| crystal | space group | case | theory | remark | result |
|---|---|---|---|---|---|
| a free-standing (111) film of 6 cation layers cut from monoclinic (P21/c) Hf0.5Zr0.5O2 | - | Hf and Zr in alternate planes, bare, doped with 1 Si for Hf per 49 Å² cell, dopants in the second cation layer | PBEsol on r2SCAN+rVV10 geometries | not checked against measurements | silicon doping energy ΔE for film + SiO2 (α-cristobalite) → doped film + HfO2 (monoclinic) 1.510 eV per Si; dopant-induced shift in the vacuum-level step ΔE_vac (dopant side minus far side) -0.02 eV |
| CH3* → CH2* + H* reaction on CH3-precovered (8.6 CH3/nm²) Al3Sc(111) with Al/Sc termination | - | 1.16 nm² cell | harmonic transition-state theory on r2SCAN+rVV10//rev-vdW-DF2 | the same calculation in rev-vdW-DF2 missed its lab check on clean surfaces' barriers | log10(k_f/s⁻¹) at 200 °C 1.6; log10(k_f/s⁻¹) at 300 °C 3.6; log10(k_f/s⁻¹) at 400 °C 5.1; log10 of the backward rate constant in site⁻¹ s⁻¹ at 300 °C and unit coverages 2.8 |
| amorphous InGaO_x (In/Ga = 1/5) | - | Ga atom (bonded to 4 O; 2.86 Å from the defect) at an O vacancy (charge 0; the missing O was bonded to 1 In and 2 Ga; nearest metals Ga at 1.4 Å, In at 2.0 Å, Ga at 2.7 Å, Ga at 2.9 Å and Ga at 3.3 Å) | r2SCAN | such values missed their lab check; a learned potential made the glass | ⁷¹Ga NMR quadrupolar coupling parameter C_Q 26.0 MHz; quadrupolar asymmetry parameter η_Q 0.70 |
| OH-terminated m-HfO2(001) (7.6 bridging OH nm⁻²) | - | F atom (bonded to Mo; F-Mo 1.85 Å; one of 3 alike) of intact adsorbed MoF6, coverage 0.95 per nm² | HSE06 ΔSCF on r2SCAN+rVV10 geometries | not checked against measurements; at best metastable, as a reacted form is lower; less sure, as electrons probably drifted into a level that the hole pulls down | F 1s binding energy shift relative to F bonded to Mo in gas-phase MoF6 -3.55 eV |
| adsorbed CH3N(CH3)CH2CH on Al-terminated NiAl(100) | - | - | r2SCAN+rVV10//rev-vdW-DF2 | the same calculation in rev-vdW-DF2 missed its lab check | ΔE_form with CH4, NH3 and H2 gases as the energy reference 2.44 eV |
| the reaction BH3* → BH2* + H* on Ru(0001) precovered with 3.1 Me-amd per nm² | - | 1.59 nm² cell, Me-amd: N,N'-dimethylacetamidinate | harmonic transition-state theory on optB88-vdW//rev-vdW-DF2 | the same calculation in rev-vdW-DF2 missed its lab check on clean surfaces' barriers; any barrier to entering the layer is left out | log₁₀ of the reaction probability per gas-surface collision at 300 °C, without blocking by the layer 0.0 |
| Ge(100)-(2×1), with one OH and one H on each dimer, and every OH on the same side of the row | - | etch step (*Ge)2(*GeH)Ge(OH) + HBr(g) → (*Ge)2(*GeH)GeBr + H2O(g) (HBr replacing OH), at the Ge that starts bonded to O at 1.80, Ge at 2.44, Ge at 2.45 and Ge at 2.52 Å, whose 1.80 Å bond breaks, 1.28 nm² cell | transition-state theory on r2SCAN+rVV10 | this method missed its lab check on barriers; a higher saddle may lie on the way; a proton is already shared or passed in the adsorbed state; the saddle covers only a later part of the step | log10 of the forward rate constant (s⁻¹) at 25 °C, starting from the adsorbed reactant 9.2; log10 of the forward rate constant (s⁻¹) at 250 °C, starting from the adsorbed reactant 10.8; log10 of the forward rate constant (s⁻¹) at 600 °C, starting from the adsorbed reactant 11.7 |
| 3C-SiC | F-43m | Si-site Fe (Fe_Si), charge -1, 5 unpaired electrons | HSE06 (partly with r2SCAN force constants) + T-matrix | not checked against measurements; the defect's scattering is probably a little low; a charged defect's resonance can depend on the cell's size; leaves out scattering by the defect's spin or reorientation | lowest resonance frequency in phonon scattering from the phase shifts, including broad resonances 6.5 THz |
| perovskite SrZrO3 with 2 Na substituting for Sr and 1 O vacancy per 8 formula units | - | lowest arrangement found, stress-free, space group Pm, pseudocubic axes a ≤ b ≤ c | PBEsol | the same calculation in r2SCAN+rVV10 missed its lab check; the cell is polar, so this may be a frozen ferroelectric's response | soft-mode frequency (E ∥ a) 76 cm⁻¹; b-axis soft-mode frequency 206 cm⁻¹; soft-mode frequency along the c axis 97 cm⁻¹; fractional soft-mode contribution to ε_ion along a 0.20; relative contribution of the soft mode to the lattice dielectric constant along b 0.15; proportion of the ionic dielectric response along c arising from the soft phonon 0.12 |
| interstitial H in a non-crystalline In-Ga-Zn mixed oxide (In:Ga:Zn = 3:1:1 by moles of metal) | - | - | HSE06 + transition-state theory with r2SCAN prefactors | a learned potential made the glass; the activation energy is too high, to judge by measurements | sample-to-sample spread (σ) of the diffusion activation energy E_a, q = +1, over 100–400 °C 0.11 eV |
| the aqueous cleavage of the Ge-Cl bond of Ge(OH)3-Cl by HCl | - | 3 further explicit waters, etchant at 1 mol/L, its parts already together, associative path | PBE0-D3(BJ)/SMD//B3LYP-D4 | this method missed its lab check; in ωB97M-V/SMD it lies below a neighboring minimum, so is no barrier from that side | first transition-state free energy referenced to the reactants at infinite separation (germanium–chlorine bond formation, 25 °C) 21.1 kJ mol⁻¹; G_rel(TS2) at 25 °C (Ge–Cl bond rupture, isolated reactants = 0) 21.2 kJ mol⁻¹ |
| first transition state for Si-Ge bond cleavage by F⁻ in the SiGe cluster model Si(GeH3)(OH)2-GeH3 in water | - | 1 further explicit water, etchant at 1 mol/L, associative path; at this point: Si-F forms | ωB97M-V/SMD//B3LYP-D4 | - | Si-Ge Wiberg bond order (bond to the leaving group) 0.90; IAO charge on the central Si atom 1.18 e; intrinsic atomic orbital (IAO) charge of the departing germanium 0.15 e; Wiberg bond order (WBO) of the forming silicon–fluorine bond 0.13 |
| solid NiO | Fm-3m | etch reaction NiO(s) + 2 HCl(g) + TMEDA(g) → NiCl2(TMEDA)(g) + H2O(g) (TMEDA = tetramethylethylenediamine) | rev-vdW-DF2//r2SCAN+rVV10 | only r2SCAN+rVV10 has a lab check's verdict | overall reaction energy per atom removed -1.46 eV |
| OCH3-terminated α-cristobalite SiO2(101) (4.9 OCH3/nm²) | - | surface C atom (bonded to 3 H, and to C of the adsorbate; 1.7 Å above the adsorbate-free surface's top heavy atom) beside reacted GaMe3 (split into C2H6Ga (on O) and C2H6 (with CH3 from the slab, with no bond to the surface)), coverage 0.61 per nm² | r2SCAN ΔSCF on r2SCAN+rVV10 geometries | its lab check passed, but had no case like this; other products may be lower | C 1s core-level binding energy (CLBE, from the surface's pre-adsorption vacuum level, aligned to one measured peak) 289.62 eV |
| beta-Ga2O3 | C2/m | vacancy–Mg complex (Va_Ga–Mg_Ga), on the Ga site with 4 O neighbours at a mean 1.84 Å and the Ga site with 6 O neighbours at a mean 2.00 Å, net spin 1 μB at charge +1 and 2 μB at charge 0, in a metastable form at charge +1 and 0 | HISS | the same atoms are lower as another defect; may be a broken-symmetry spin state; one charge is never the lowest (negative U); the pair isn't bound at some charges; the host also self-traps holes; such values missed their lab check | vertical luminescence energy for valence-band hole capture, initial defect charge 0 0.38 eV; E_abs for hole photoemission to the valence band from q = +1 (vertical) 3.14 eV |
| 2H-AlN | - | S–Ga complex (S_N–Ga_Al), charge +1, atom: S with 3 Al at 2.20 to 2.26 Å and 1 Ga at 2.23 Å, part of the defect | HSE06 ΔSCF on r2SCAN geometries | such values missed their lab check, which had only other elements | S 2p core-level binding energy shift relative to substitutional S on the N site in charge state +1 -0.01 eV |
| amorphous GaZnO_x (Ga/Zn = 1/1) | - | O atom (of a hydroxyl; neighbours Ga at 1.88 Å (which has 4 O), Zn at 2.00 Å (5 O); H at 0.966 Å; 0.97 Å from the defect) at interstitial H (charge +1; as a hydroxyl; nearest metals Ga at 2.4 Å, Zn at 2.4 Å, Ga at 3.0 Å, Zn at 3.1 Å and Zn at 3.5 Å) | r2SCAN ΔSCF | a learned potential made the glass; without the cell's charged background, about 0.2 eV higher per unit of positive charge | O 1s core-level binding energy shift relative to the O average in the defect-free film 1.96 eV |
| Al2O3 (amorphous, 7.2 surface F per nm²) | - | C atom (bonded to 3 H and Al; one of 2 alike) of intact adsorbed AlMe2(OiPr), coverage 0.90 per nm² | PBEsol ΔSCF on r2SCAN+rVV10 geometries | not checked against measurements; one small patch, and a learned potential made the glass; the surface is metastable, as it has a lower form; a bond of the surface opens | C 1s BE shift from the gas-phase DMAI value for C with bonds to 3 H and Al -0.51 eV |
| additional molybdenum atom in the amorphous Hf2Si2O5N2 matrix | - | charge 0, mean over cells | DD-PBE0 on r2SCAN geometries | not checked against measurements; a learned potential made the glass | E_m (10 Å, from lowest-energy site) 2.57 eV |
| Si(100)(2×1) with two Cl atoms per dimer (one on each Si) | - | etch step Cl2(g) → Cl (on the site's neighbour Si and the site's own Sn) + Cl (on the site's own Sn), with the surface's Si-Sn (the named bond) parted (the first reaction of Cl2 near the Sn-Si back bond of (*Si)2SnCl2; once the site has reacted with 1 Cl2; Sn in place of the reacting Si atom), 1.18 nm² cell | RPBE//r2SCAN+rVV10 | r2SCAN+rVV10 missed its lab check on barriers; a higher saddle may lie on the way; another bond may react more easily; includes the strain of a crowded layer | E_act (adsorbed reactants → TS) 1.48 eV; E(TS) − E(separated reactants) 1.58 eV; energy barrier for the reverse reaction 2.47 eV; effective barrier (largest energy rise from an earlier to a later state along the pathway) 1.58 eV |
| NiSi(010) (clean surface, Pnma indexing, b = shortest axis) | - | C atom (bonded to 2 H, N and C; one of 4 alike) of intact adsorbed Hf(NEtMe)4, coverage 0.44 per nm² | r2SCAN ΔSCF on r2SCAN+rVV10 geometries | its lab check passed, but had no case like this; the thin slab distorts; the surface is metastable, as it has a lower form; the hole is probably overscreened in this small cell; a charge-transfer final state, so the main line may lie higher | C 1s binding energy (referenced to the Fermi level, calibrated to one measured line) 286.41 eV |
| gas-phase ligand exchange Al(CH3)2Cl + Al(N(CH3)2)3 → Al(N(CH3)2)(CH3)2 + Al(N(CH3)2)2Cl | - | - | PW6B95-D3(BJ)//ωB97X-D3(BJ) | not checked against measurements | enthalpy of reaction at 298 K -6.6 kJ mol⁻¹ |
| CoSi2 | Fm-3m | Hf diffusion via vacancies, starting from Hf on Co's site and a vacancy of Co, whose lowest pair has Hf moved to Si's site | RPBE on r2SCAN geometries | the same calculation in r2SCAN missed its lab check; a structure wasn't relaxed in its final electronic state; an upper bound | activation energy of diffusion at a fixed vacancy concentration 1.53 eV |
| β-Si3N4(0001) surface with 6.0 NH2 and 6.0 NH groups per nm² | - | etch step (*N)2(*NH)Si(NH2) + HF(g) + MeOH(g) → (*N)2(*NH)SiF + CH3OH(g) + NH3(g) (HF replacing NH2, with MeOH as the proton's relay), 1.50 nm² cell | transition-state theory on rev-vdW-DF2//r2SCAN+rVV10 | r2SCAN+rVV10 missed its lab check on barriers; other bonds change too | base-10 logarithm of the forward rate constant in s⁻¹ at 25 °C, with the adsorbed state as the initial state -8.8; base-10 logarithm of the forward rate constant in s⁻¹ at 250 °C, with the adsorbed state as the initial state 0.6; base-10 logarithm of the forward rate constant in s⁻¹ at 600 °C, with the adsorbed state as the initial state 5.7 |